Calculated properties

- T-phase (P42/nmc) HfO2 (101) film with 6 layers of metal ions and vacuum on both sides, indexed on a 3.6 × 3.6 × 5.2 Å cell, with 2 H2O taken up on each face, doped with 2 La for Hf and 1 O vacancy per 45 Å² cell, dopants in the outermost cation layer at the face with the lower vacuum level before doping: r²SCAN on r²SCAN+rVV10 geometries (remark: not checked against measurements; includes the doped film's leaving its phase; includes a lasting rearrangement of the host; sensitive to the arrangement of H) change on doping in the vacuum-level step (face with the higher vacuum level before doping minus face with the lower vacuum level before doping) 2.40 eV
- interstitial O near the interface of amorphous HfO2 on amorphous In2O3, 5.0 Å into the amorphous In2O3 from interface 2, bonded to 2 In + 1 O at charge +2, bonded to 3 In at charge -2: HSE06 (remark: one site in one model; this method missed its lab check) isotropic O-17 hyperfine coupling of the atom with the most spin (charge state -1) -45.5 MHz
- shorted HfO2-based FeCAP (Pca21 phase, (111) orientation) with Au(111) electrodes, single-domain slab with 6 cation planes, fcc gold strained to fit it, atomically abrupt interfaces, polarization measured from the cubic fluorite structure: PBEsol with a finer k-mesh on r²SCAN+rVV10 geometries (remark: the same calculation in r2SCAN+rVV10 missed its lab check; the electrode is strained by up to 7.7%; an electrode reconstructed; includes any change in the interface's bonding) change in the electron barrier on polarization switching (pointing away from the electrode minus toward it) 0.51 eV
- tetragonal NbP (I41md, #109), NbAs-type, (001)[110] shear, other stress components relaxed: r2SCAN true shear stress (at 1.4% shear strain) 1.55 GPa, true shear stress (at 3.5% shear strain) 3.88 GPa, true shear stress (at 7% shear strain) 7.74 GPa, true shear stress (at 10.5% shear strain) 11.3 GPa, true shear stress (at 14% shear strain) 14.3 GPa, true shear stress (at 17.5% shear strain) 16.3 GPa
- baddeleyite-type HfO2, silicon-on-hafnium substitution next to a vacancy on the oxygen sublattice, 3-fold Hf-coordinated O site, mean distance 2.08 Å, total magnetic moment 0 μB for q = 0 and 1 μB for q = -1: HSE06 (remark: such energies were too low in their lab check) vertical photoionization energy (electron release from charge -1) 2.35 eV
- aqueous reaction of H3PO4 with MoO2(OH)-NHMoO2OH (a model cluster for the oxidised surface of molybdenum nitride) that breaks the Mo–N bond, extra explicit waters: 3, etchant: 1 M, path: new group binds to the metal first: PBE0-D3(BJ)/SMD//B3LYP-D4 (remark: this method missed its lab check; rough, as its top isn't a saddle; the metal has fewer neighbors than in many solids, so may react far more easily than its film; the metal may hold too few waters; ωB97M-V's barriers on metals are below measured ones; forms with a further bridge, which can be much lower, were left out) Gibbs energy barrier at 25 °C (largest rise from the reactants or any minimum reached first) 15.6 kJ/mol, log10 of the Eyring rate per bond in s⁻¹ (25 °C, 1 mol/L of etchant) 10.1
- Si2H6 adsorbed on the hydroxylated bixbyite In2O3 (111) surface (3.4 bridging OH nm⁻²), associative (non-dissociative) adsorption at 0.56 nm⁻²: rev-vdW-DF2//r²SCAN+rVV10 (remark: not checked against measurements; at best metastable, as a reacted form is lower in r2SCAN+rVV10; a bond of the surface opens) adsorption energy (negative if bound) -0.53 eV
- Ga2O3 in the amorphous state, Ga atom (bonded to 4 O; 2.32 Å from the defect) at interstitial H (charge -1; as H on metal; nearest metals Ga at 1.6 Å, Ga at 2.3 Å, Ga at 3.0 Å, Ga at 3.1 Å and Ga at 3.2 Å): r2SCAN (remark: such values missed their lab check; a learned potential made the glass; usually not the lowest form at this charge) quadrupole coupling C_Q of ⁷¹Ga -18.1 MHz, field-gradient asymmetry η 0.87
- elementary step AlCl3* → AlCl2* + Cl* on RhAl(110) (Al/Rh termination) precovered with 5.9 Cl nm⁻², surface cell area 1.01 nm²: harmonic transition-state theory on r²SCAN+rVV10//rev-vdW-DF2 (remark: the same calculation in rev-vdW-DF2 missed its lab check on clean surfaces' barriers; the saddle has no imaginary mode on a rigid slab; the layer rearranges into a higher form than its reference, and a lower one may exist; any barrier to entering the layer is left out; may be too fast, as any rise to the separated fragments isn't counted) log10 of the reaction probability per collision from the gas (300 °C, if the layer doesn't block it) -0.2
- the reaction Si2H6* → SiH3SiH2* + H* on Si-terminated Mo3Si(110) precovered with 3.7 PF3 per nm², 1.35 nm² cell: optB88-vdW//rev-vdW-DF2 (remark: the same calculation in rev-vdW-DF2 missed its lab check on clean surfaces' barriers; the layer rearranges into a higher form than its reference, and a lower one may exist) activation barrier from the adsorbed reactant 0.13 eV, reverse activation barrier from the separately adsorbed products 0.52 eV, energy of the transition state relative to the gas-phase reactant -0.74 eV, energy of the transition state less that on the clean surface, both relative to the gas 0.51 eV
- a 4-atom Au cluster on bare RuO2(110), lowest form found, unreacted with the surface: r²SCAN+rVV10 (remark: this method missed its lab check; the slab's magnetism may be an artefact) binding energy per atom against isolated adatoms (positive if bound) 1.02 eV, energy to detach one atom as an isolated adatom 1.36 eV, energy per atom relative to the bulk metal 0.92 eV, binding energy per atom against free atoms (positive if bound) 2.90 eV, energy to split into adsorbed clusters of 2 and 2 atoms 0.63 eV
- SiO2 on strained Si0.75Ge0.25(001), lattice-matched in-plane to Si, Si dangling bond (backed by two Si and one Ge, a centre of the Pb family) with Sb in place of the Si near the interface, z = 0.9 Å into Si0.75Ge0.25, with z = 0 at interface 1: HISS (remark: one site in one model; not checked against measurements) passivation reaction energy (negative if exothermic) exchanging atoms with rhombohedral Sb and Si (Fermi level at mid-gap of Si0.75Ge0.25) -1.00 eV
- HfZrO4 (Pc, #7), lanthanum-on-zirconium substitution next to an yttrium-on-hafnium substitution, polar orthorhombic phase, Hf and Zr in alternate (001) planes, charge 0, atom: Zr with 8 O at 2.00 to 2.51 Å, 3.5 Å from the defect: HSE06 ΔSCF on r²SCAN geometries (remark: such values missed their lab check, which had only other elements) core-level Zr 3d binding-energy shift (relative to the perfect crystal) 0.05 eV
- amorphous SiOCN network in which 11% of the atoms are hydrogen (simulation cell Si40O40N18C10H14), reaction Si-O + H2S → Si-SH + H-O of one molecule with one Si-O bond, one typical site, d(Si–O) = 1.61 Å, ∠Si–O–Si = 152°, attacked Si coordination 2 O + 1 N + 1 C, leaving O coordination 2 Si: transition-state theory on r²SCAN+rVV10 (remark: not checked against measurements; the glass is a bond-switching model; may be several orders of magnitude too high; the attacked bond doesn't fully break; no tunnelling or back reaction) log10 of the rate constant in s⁻¹ (once the molecule is beside the bond, 25 °C) -20.6, log10 of the rate per bond in s⁻¹ (in equilibrium with the gas at 1 bar, 25 °C) -37.6
- zinc-blende-structure ZnS(110) with one H2S on each top Zn, two intact for every one split into SH and H, reaction S-H* + Ti(NMe2)4 → S-Ti(NMe2)3* + HNMe2 (first ligand exchange), 1.22 nm² surface cell: r²SCAN+rVV10 (remark: this method missed its lab check on barriers; no saddle was found; the barrier from the intact adsorbed state is unknown; the reference surface relaxed to a lower form) activation barrier (from the start of the path) 0.00 eV, overall barrier (largest rise from any state to a later one, desorption included) 0.79 eV
- Si0.5Ge0.5(100)-(2×1):H surface (initially one H per dimer atom) with HCl added at a coverage of 0.8 nm⁻², recoil ejection of SiCl from the surface, outward-normal kick to the whole SiCl group, 1 Si-Si and 2 Si-Ge bonds to the surface, Si 1.93 Å below the highest atom, 1.22 nm² cell, 0 K, one trajectory, 8.763 eV recoil: r²SCAN molecular dynamics magnetic moment within the SiCl's atomic spheres (at 10.02 fs) 0.00 μB, magnetic moment within the SiCl's atomic spheres (at 20.92 fs) 0.00 μB, magnetic moment within the SiCl's atomic spheres (at 35.04 fs) 0.00 μB, magnetic moment within the SiCl's atomic spheres (at 50.44 fs) 0.01 μB, magnetic moment within the SiCl's atomic spheres (at 70.24 fs) 0.00 μB, magnetic moment within the SiCl's atomic spheres (at 92.24 fs) 0.00 μB
- SiO2 on the polar faces of GaN, Si atom (bonded to 4 O at 1.57 to 2.04 Å; 4.3 Å from the defect's centre; 2.5 Å into the amorphous SiO2 from the interface at the Ga face (0001) of GaN) at an O vacancy with added H (charge +3; 1.6 Å into the amorphous SiO2 from the interface at the Ga face (0001) of GaN) in a stack: r²SCAN ΔSCF on HSE06 geometries (remark: atoms' shifts narrowly missed their lab check; one small model of the interface; atoms move off their sites; the passivant doesn't stay bonded at the defect; the frozen core made Si's shifts 12% too large in test molecules) core-level Si 2p binding-energy shift (relative to the same atom without the defect) 2.46 eV
- tetragonal MgZnSe2 (P-4m2, #115), rhenium-on-zinc substitution, atomically ordered alloy: G0W0@r²SCAN + r²SCAN+rVV10 relaxation energies (remark: spin-orbit coupling matters here, and is left out; less sure for a partly filled d or f shell; the host's gap may be too narrow; not converged with the cell's size; not checked against measurements) transition level above valence band (+2/+1) 1.29 eV
- cubic GaP, cadmium-on-gallium substitution next to a silicon-on-gallium substitution, charge 0, atom: Si with 4 P at 2.24 to 2.29 Å, part of the defect: r²SCAN ΔSCF (remark: such values missed their lab check; one k-point can split like atoms by about 0.3 eV; the frozen core may make Si's shifts 10 to 20% too large) core-level Si 2p binding-energy shift (relative to Si on Ga's site at charge +1) -0.35 eV, initial-state part of the Si 2p shift (relative to Si on Ga's site at charge +1) -0.36 eV, final-state (screening) part of the Si 2p shift (relative to Si on Ga's site at charge +1) 0.01 eV
- initially bare Si(100), with buckled dimers (p(2×2)), after adsorbing 13.5 I per nm², removal of one surface atom as SiI3(g), 1.18 nm² cell: rev-vdW-DF2//r²SCAN+rVV10 (remark: not checked against measurements; a rebuilt layer, which a real surface needn't reach; an upper bound) removal energy (at the easiest site found, with any ligands taken from the surface) 1.34 eV
- plasma-free ALD of Rh metal on Rh(100) by successive pulses of Rh(CH2CHCH2)(CO)2, O2 and H2, doses: 10 Pa for 2 s then 100 Pa for 10 s then 100 Pa for 10 s, with 5 s purges: a mean-field microkinetic model on RPBE//rev-vdW-DF2 (worse than guessing on published processes) (remark: this model missed its lab check; the model has no sink for the precursor's carbon, so any that stays limits growth; saturation is unsure, as dense layers rebuild the surface; self-limited growth) net Rh growth per cycle (100 °C) 2.2 atoms/nm², net Rh growth per cycle (200 °C) 3.6 atoms/nm², net Rh growth per cycle (300 °C) 3.5 atoms/nm²
- Hf-O bond-breaking step in wet etching of HfO2 (modeled by the Hf(OH)3-OHf(OH)3 cluster) by liquid water, hydrolysis in pure water, 6 additional explicit water molecules: PBE0-D3(BJ)/SMD//B3LYP-D4 (remark: this method missed its lab check; the change with temperature is unreliable; the metal has fewer neighbors than in many solids, so may react far more easily than its film; the metal may hold too few waters; ωB97M-V's barriers on metals are below measured ones; forms with a further bridge, which can be much lower, were left out) log10 of the Eyring rate per bond in s⁻¹ (80 °C, in pure water) 5.2, log10 of the Eyring rate per bond in s⁻¹ (160 °C, in pure water) 6.6
- amorphous In-Zn oxide (In:Zn = 2:1), O atom (of those within 4 Å) whose 1s level changes most at an O vacancy (charge +2): LAK with a full core hole on r²SCAN geometries (remark: such values missed their lab check; a learned potential made the glass; some sites aren't minima in HSE06; some sites include a lasting rearrangement of the glass) shift of the onset of the O K-edge absorption (relative to the same atom without the defect, mean over 35 sites) -0.26 eV, shift of the onset of the O K-edge absorption (relative to the same atom without the defect, lowest of 35 sites) -1.45 eV, shift of the onset of the O K-edge absorption (relative to the same atom without the defect, highest of 35 sites) 0.43 eV, scatter (1σ) of the shift of the onset of the O K-edge absorption (over 35 sites) 0.38 eV, shift of the onset of the O K-edge absorption (relative to the same atom without the defect, mean over the 4 sites where it's bonded to 2 In and 1 Zn) -0.26 eV, shift of the onset of the O K-edge absorption (relative to the same atom without the defect, mean over the 3 sites where it's bonded to 2 In and 2 Zn) -0.22 eV
- the reaction (CH3)3CNH2* → CH3C(CH2)(CH3)NH2* + H* on Mo(110) precovered with 2.9 (CH3)3CN per nm², 1.75 nm² cell: optB88-vdW//rev-vdW-DF2 (remark: the same calculation in rev-vdW-DF2 missed its lab check on clean surfaces' barriers) activation barrier from the adsorbed reactant 0.91 eV, energy of the transition state relative to the gas-phase reactant 0.33 eV